- MgCdS2 (space group R3m): DFT-r2SCAN largest linear electro-optic coefficient 2.13 pm/V, maximum electro-optic figure of merit n³r 20.6 pm/V, maximum electro-optic figure of merit n³r/ε (ε along the field) 2.74 pm/V
- InMg2CuSe4 (space group Cm): r2SCAN+rVV10 average vibrational frequency of the copper atoms 106 cm⁻¹, average vibrational frequency of the magnesium atoms 254 cm⁻¹, average vibrational frequency of the indium atoms 120 cm⁻¹, average vibrational frequency of the selenium atoms 143 cm⁻¹
- CaAlAsO (space group P63mc): DFT-r2SCAN phonon cut-off frequency ν_max 795 cm⁻¹, average phonon frequency 277 cm⁻¹, Debye temperature from the mean phonon frequency 531 K, widest gap in the phonon density of states 253 cm⁻¹, zero-point energy 51.4 meV/atom, specific heat capacity at constant volume cV (T = 298 K) 0.533 J/g·K
- PtMnS4 (space group C2/m), temperature: 600 K: r2SCAN+rVV10 a-axis phonon thermal conductivity κph 4.8 W/mK, b-axis lattice thermal conductivity 32 W/mK, phonon thermal conductivity parallel to c 18 W/mK